DFT results

Within r²SCAN+rVV10, P63/mmc Co(0001) on R-3m NaN3(01-12) (remark: this method failed a lab check: work of separation) is found to have a work of separation W_sep of 0.527 J/m^2.
La5Si3Br (P6_3/mcm) (partner: Al(001), face: (0 0 1)) was studied in r²SCAN+rVV10, where its work of adhesion to Al(001) (r2SCAN+rVV10) equals 1.67 J/m^2 and its adhesion-to-cohesion ratio for contact with aluminum (001) at the r²SCAN-rVV10 level equals 0.68.